crystal, symmetry, theory, atomization energy per atom with SOC [eV/atom], measured
KNa3WO5, C2/m, r²SCAN, 4.75, -
La2Pt2O7, Fd-3m, r²SCAN, 5.58, -
Hf3ZrO8, P-1, r²SCAN, 7.65, -
Y2WO6, P212121, r²SCAN, 6.94, -
ordered Hf0.5Zr0.5O2, I41md, r²SCAN, 7.56, -
K4Hf5O12, P-3m1, r²SCAN, 6.45, -
La3Os2O10, C2/m, r²SCAN, 6.25, -
PtP2O6, Pmna, r²SCAN, 5.04, -
La3WO6(BO3), P63, r²SCAN, 6.95, -
PtCr2O8, C2/m, r²SCAN+rVV10, 4.66, -
ordered Hf0.5Ti0.5S3, Pm, r²SCAN+rVV10, 4.96, -
HfP2S6, Fdd2, r²SCAN+rVV10, 4.31, -
Li2HfF6, P-31m, r²SCAN, 5.32, -
K3Pt2O4, Cmcm, r²SCAN, 3.91, -
1T-PtS2, P-3m1, r²SCAN+rVV10, 4.34, cohesive energy = 4.25 eV per atom (heats of formation)
ZnTaO3F, P-1, r²SCAN, 5.77, -